Calculated properties

ZrSSe in P-3m1, No. 164; GFN1-xTB (tight binding) (remark: doubtful: it relaxed to a cell whose proportions differ from the given one's by over 8%); volume 23 Å³/atom
WNbSe3Te in P3m1, No. 156, (0001) in-plane biaxial strain of -1%; rev-vdW-DF2; N(E) within ~0.2 eV of EF 0.513 states/eV per atom; strain energy per atom 2.740 meV atom⁻¹; mean in-plane stress (negative in compression) -1.880 GPa
Al2GaInN4 in P-4m2, No. 115; DFT-PBE; calculated lowest direct bandgap 1.622 eV
AlGa3N4 in Cm, No. 8, under uniaxial strain of -2.4% in the [001] direction; DFT-PBEsol; strain energy per atom 6.001 meV atom⁻¹; uniaxial stress σ (positive in tension) -7.042 GPa
Sc2S2Se in P-3m1, No. 164; PBE+D3(BJ); volume 27 Å³/atom
WSSe, ultrathin sheet, both in-plane lattice constants changed by +0.8%; CHGNet 0.3.0 (machine-learned potential); strain energy per atom 1.542 meV atom⁻¹; mean normal membrane stress (tension positive) 0.934 N/m
Cd2Co3O5 in I-4m2; PET-OMat-S (machine-learned potential); stiffness matrix element C44 36.52 GPa; Poisson's ratio (Hill) 0.388; speed of sound (longitudinal, polycrystalline) 5.099 km/s; transverse sound velocity vt of the polycrystalline aggregate 2.182 km/s; ΘD (elastic) 304.6 K
AlScY2O6 in P-6m2, No. 187, at 3 GPa; DFT-PBEsol; ε(0) 18